RhOCl (Pmmn)
functional: r2SCAN+rVV10
m_h* along the heaviest direction: 2.24 m_0
energy separation between the highest and second-highest valence bands at the VBM k-point: 0.80 eV
smallest vertical gap to the next band up among states near the conduction band edge: 0.10 eV
minimum energy spacing between the highest and second-highest valence bands near the band edge: 0.57 eV
smallest principal electron effective mass in the layer plane: 0.34 m_0
ratio of maximum to minimum in-plane electron effective mass: 4.8

Sr2PbO3 (Immm)
functional: r2SCAN+rVV10
formation energy from the elements: -2.4 eV per atom

ZnBe2S3 (Imm2), temperature: 300, bands: hse06, carriers: holes, doping: 19
functional: derived from HSE06 and from r2SCAN's bands fitted to HSE06's (with spin-orbit coupling)
calculated E_g (with SOC): 3.98 eV

TlPb2Ta3O10 (P4/mmm)
functional: r²SCAN
ρ: 9.27 g/cm3
formation energy with respect to competing phases: 51 meV/atom
E_coh: 6.21 eV per atom

Rb2ScInO4 (P2/m)
functional: HSE
calculated band-gap energy: 4.4 eV

Lu2Ni2Bi (Cmmm)
functional: r2SCAN, from the Fermi surface
⟨ħω_p⟩: 4.51 eV

NaCa2 (P-3m1)
functional: r²SCAN
average volume per atom: 42 Å^3/atom

CsUTaO6 (Pnma)
functional: r²SCAN
formation energy from the elements: -3.1 eV per atom

TbOBr (R-3m), temperature: 300
functional: Boltzmann equation in r2SCAN+rVV10
Tr(κ_L)/3 at 300 K from DFT (r2SCAN) and the Boltzmann transport equation: 12.26 W/(m K)
smallest principal value of the lattice thermal conductivity tensor at 300 K from the Boltzmann transport equation with r²SCAN: 1.82 W/(m K)
lattice thermal conductivity anisotropy κ_max/κ_min at 300 K (dispersion-corrected r2SCAN): 9.6
mode-averaged phonon linewidth normalized by frequency at 300 K in r2SCAN with van der Waals corrections: 0.9 %
fraction of the phonon thermal conductivity carried by interband tunneling at 300 K (r2SCAN BTE): 1 %

MoO3·H2O (Cmc2_1)
functional: r2SCAN+D4
formation energy from the elements: -1.6 eV per atom
experiment: H2MoO4 (white, P-1): formation enthalpy = -250 kcal/mol (298 K)

NaSbTe2 (I4_1/amd)
functional: r2SCAN+rVV10
formation energy from the elements: -0.5 eV per atom

Na2CuSbCl6 (R3)
functional: r2SCAN+rVV10, for one domain at 0 K
abs(d_33): 16.3 pC/N

Li3AuS2 (Ibam)
functional: r²SCAN
formation energy from the elements: -1.2 eV per atom

KMgRhF6 (P312)
functional: rev-vdW-DF2
formation energy from the elements: -2.6 eV per atom

LaO(ClO2) (Pcca)
functional: r2SCAN, of the electrons alone, at long wavelengths
birefringence: 0.102
refractive index n: 1.894

K13S2 (R-3)
functional: r²SCAN
average volume per atom: 61 Å^3/atom

ZrNbRh6 (P6_3/mmc)
functional: r²SCAN
Fermi velocity v_F: 4.20 10⁵ m/s

Sc2BeB2C (P-6m2)
functional: GGA-PBEsol
phonon contribution to the resistivity at T = 300 K along the best-conducting axis: 10.02 μΩ·cm
resistivity anisotropy ρ_max/ρ_min: 1.16
electron-phonon resistivity at 77 K in the Ziman approximation: 0.32 μΩ·cm
relative temperature coefficient of the electron-phonon resistivity, d(ln ρ)/dT, at 300 K: 0.53 % per K
τ_Drude(300 K): 18.6 fs
PBEsol plasma energy: 5.01 eV

Lu2CdIn4Sn (I4/mmm)
functional: r2SCAN+rVV10, from the optical spectrum
Drude plasma frequency: 5.49 eV

Mg3In2B2 (P-6m2)
functional: r²SCAN
average volume per atom: 17 Å^3/atom

Li11Ta3O9F4 (Cm)
functional: r2SCAN+rVV10 with independent particles and HSE06's gap, at long wavelengths
long-wavelength birefringence in the independent-particle approximation: 0.302

Sr3(BO3)2 (R-3c)
functional: r2SCAN+rVV10
DOS effective mass of electrons m_de: 0.49 m_0
electron effective mass in the lightest direction: 0.36 m_0
largest principal value of the conduction-band effective mass tensor: 0.58 m_0
splitting between the lowest and next conduction bands at the conduction band minimum: 1.14 eV
DOS effective mass m_d* for holes: 5.65 m_0
m_h* along the lightest direction: 2.04 m_0

SrTl3 (Pm-3m)
functional: r2SCAN, for the best-conducting or the mean polarisation
energy of the lowest-lying plasmon mode for the most conducting or the mean polarization: 9.91 eV

Cs6MgC48 (P6/mmm)
functional: r²SCAN
total magnetic moment per atom: 0.0 μB/atom

Cd2P2Se6 (R-3)
functional: r2SCAN+rVV10
energy separation between the highest and second-highest valence bands at the VBM k-point: 0.59 eV
smallest vertical gap to the next band up among states near the conduction band edge: 0.80 eV
minimum energy spacing between the highest and second-highest valence bands near the band edge: 0.25 eV
abs(E_c↑ − E_c↓): 0.00 eV
magnitude of the exchange splitting of the valence band edge: 0.00 eV
mean valence-band hole mass parallel to the layers: 0.62 m_0

chalcopyrite AgAlS2
functional: r²SCAN
ε_∞: 5.26
min. optical phonon freq.: 37 cm⁻¹
maximum zone-center phonon frequency with LO-TO splitting: 492 cm⁻¹
Ag vibrational wavenumber (in phase with its own images): 84 cm⁻¹

RbKO (F-43m)
functional: GGA-PBEsol
static dielectric constant ε_0: 10

Li2BaGeS4 (I-42m)
functional: DD-r2SCANH with spin-orbit coupling
difference between the lowest direct and fundamental band gaps (E_dir − E_g) in DD-r2SCANH: 0.00 eV

Os2BeAl (Fm-3m)
functional: r²SCAN
total magnetic moment per atom: 0.0 μB/atom

Li2Fe3NiSi2 (P-4m2)
functional: r²SCAN
average volume per atom: 11 Å^3/atom

CsLaGeTe4 (P2_1)
functional: r²SCAN
average volume per atom: 41 Å^3/atom

NaTlO (P3m1)
functional: r²SCAN
ρ: 7.24 g/cm3
formation energy with respect to competing phases: -33 meV/atom
E_coh: 3.09 eV per atom